tetragonal chromium(II) telluride [P4/nmm, #129]; r2SCAN+rVV10; single-layer E_vac − E_VBM (E_vac − E_F for a metal): 5.05 eV; ΔE_vac across an isolated layer: 0.00 eV; theoretical bulk-to-monolayer band-gap widening: 0.00 eV; 2D magnetization M_2D of a freestanding layer: 0 μB per nm²; energy cost of exfoliation per unit area (ΔE_exf): 22.4 meV/Å^2
monoclinic Bi1 Sb1 Se3 [P21/m, #11]; r2SCAN+rVV10; single-layer E_vac − E_VBM (E_vac − E_F for a metal): 5.97 eV; ΔE_vac across an isolated layer: 0.00 eV; theoretical bulk-to-monolayer band-gap widening: 0.52 eV; 2D magnetization M_2D of a freestanding layer: 0 μB per nm²; energy cost of exfoliation per unit area (ΔE_exf): 16.1 meV/Å^2